Computed values

Cs2Rb2PdTe2Cl2 (Pbam)
functional: rev-vdW-DF2
ΔEf: -1.39 eV atom⁻¹

KSnF3 (P-1)
functional: r²SCAN+rVV10
stabilisation energy of the self-trapped hole relative to the delocalised hole: 0.73 eV
energy of the self-trapped hole level above the valence band maximum: 1.87 eV

ZnBa₃O₄ (Pmm2)
functional: r²SCAN, harmonic
lowest Γ-point optical phonon frequency (r2SCAN, negative if imaginary): 63 cm-1
maximum Γ-point phonon frequency ω_max (r²SCAN, no non-analytic term correction): 450 cm-1
softest cell-doubling zone-boundary phonon in r2SCAN (imaginary frequencies given as negative): -77 cm-1
r²SCAN minimum phonon frequency (negative if imaginary, otherwise set to 0): -77 cm-1
highest phonon frequency calculated with r2SCAN: 511 cm-1

AlRh₂Ge (P4/mmm)
functional: DFT-r2SCAN
shear modulus: 53 GPa
elastic modulus: 146 GPa

Mg2As2O7 (P21/c), (110) surface
functional: DFT-r2SCAN
IP: 7.86 eV

FeHfAs (Pnma)
functional: DFT-r2SCAN
mean atomic volume: 15.5 Å³/atom

antiperovskite Fe3InN (Pm-3m), (111) surface
functional: DFT-r2SCAN
surface formation energy: 1.26 J/m2

TaHf₂LaC₂N₂ (R3̄m)
functional: DFT-r2SCAN
bulk modulus B: 238 GPa

TcTh (Cmcm)
functional: DFT-r2SCAN
crystal density: 11.86 g/cc
decomposition energy ΔEd (compound minus competing phases): 129 meV/atom
E_coh: 6.13 eV atom⁻¹
total density of states (TDOS) at EF: 1.35 per eV per atom

Ti₂₄Ge₅N₂₁ (P3̄m1)
functional: DFT-PBEsol
mean atomic volume: 10.5 Å³/atom

Zn₃HfSr (R3̄m)
functional: r²SCAN+rVV10
bulk modulus B: 49 GPa

Mg₂CaLi₄Si₂N₆(11̄0) slab (P1̄)
functional: DFT-r2SCAN
IP: 3.38 eV

Rh₆MnMg₄P₆ (Im3̄m)
functional: DFT-r2SCAN
mean atomic volume: 14.8 Å³/atom

LaAlTeO6 (P-31c), (10-12) surface
functional: DFT-r2SCAN
surface formation energy: 1.14 J/m2

chalcopyrite ZnGeN₂
functional: an optimally tuned hybrid (PBE-based, with a spin-orbit correction)
calculated smallest vertical gap minus fundamental gap at the optimally tuned hybrid level: 0.00 eV

Mn₂Bi₃SbSeS₇ (Cm)
functional: r²SCAN+rVV10, with PBEsol+U's ε∞
maximum zone-center phonon frequency with LO-TO splitting: 301 cm-1